Compound; Functional; Remark; Thermochemical threshold at 0 K [eV]
gas-phase dissociative ionization e⁻ + HfMe(OMe) → Hf(OMe)⁺ + CH3 + 2 e⁻; CCSD(T)//ωB97X-D3(BJ); "not checked against measurements; spin-contaminated"; 9.07
dissociative electron ionisation of an isolated IrBr molecule into Ir⁺, neutral Br and 2 outgoing electrons; CCSD(T)//ωB97X-D3(BJ); "not checked against measurements; includes a large, rough spin-orbit shift; a ground state's spin is unsure"; 11.66
gas-phase dissociative ionization e⁻ + WF6(NHMe2) → WF5(NHMe2)⁺ + F + 2 e⁻; ωB97M-V//ωB97X-D3(BJ); not checked against measurements; 11.79
gas-phase dissociative electron attachment e⁻ + ZnEt(tBu) → ZnEt⁻ + tBu; r2SCAN-D4//ωB97X-D3(BJ); not checked against measurements; 1.53
electron-attachment-induced cleavage of vapor-phase SeOF into neutral SeO and the atomic fluorine anion; PBE0-D3(BJ)//ωB97X-D3(BJ); not checked against measurements; 0.14
gas-phase dissociative electron attachment e⁻ + AlMe2(OSiH3) → AlMe(OSiH3)⁻ + CH3; r2SCAN-D4//ωB97X-D3(BJ); not checked against measurements; 2.16
electron-attachment-induced cleavage of vapor-phase OsH₂ into neutral OsH and the atomic hydrogen anion; ωB97M-V//ωB97X-D3(BJ); not checked against measurements; 1.96
gas-phase dissociative ionization e⁻ + AlCl(NMe3) → AlCl + NMe3⁺ + 2 e⁻; r2SCAN-D4//ωB97X-D3(BJ); not checked against measurements; 8.13
dissociative electron ionisation of an isolated SiHF₂Br molecule into SiHF₂⁺, atomic bromine and 2 outgoing electrons; r2SCAN-D4//ωB97X-D3(BJ); not checked against measurements; 12.70
dissociative ionization of gaseous Al(SiH₃)₃ to Al(SiH₃)₂⁺ + SiH₃ + 2e⁻ by electron impact; ωB97M-V//ωB97X-D3(BJ); not checked against measurements; 9.13
the gas-phase dissociative electron attachment e⁻ + ZrCp(NMe2)2 → Zr(NMe2)2 + Cp⁻; r2SCAN-D4//ωB97X-D3(BJ); "not checked against measurements; a ground state's spin is unsure"; 2.57
gas-phase dissociative electron attachment e⁻ + SiMe(NEt2) → SiMe⁻ + NEt2; B2GP-PLYP-D3(BJ)//ωB97X-D3(BJ); not checked against measurements; 3.24